Compound & Space group & Case & Functional & Volume per atom [Å³ per atom] \\
\hline
ordered HgTe0.2S0.8 & I-4m2, no. 119 & - & r²SCAN+rVV10 & 27.3 \\
Bi4GeTe7 & P-3m1 & - & r²SCAN+D4 & 33.9 \\
TmNaTe2 & R-3m, no. 166 & - & r²SCAN+rVV10 & 30.3 \\
Al2Ga2ZrC4 & P-3m1, no. 164 & no spin & DFT-r2SCAN & 12.2 \\